DFT results

Calculations on wz-ZnO:Na,Sc with 8.33% Na and 8.33% Sc as percentages of all cation sites (stress-free, one quasi-random Zn40Na4Sc4O48 cell) with DFT (PBEsol) (remark: the same calculation in r2SCAN+rVV10 missed its lab check) yield an in-plane optical dielectric constant (perpendicular to c) of 4.70 and an ε∞ (E ∥ c) of 4.76.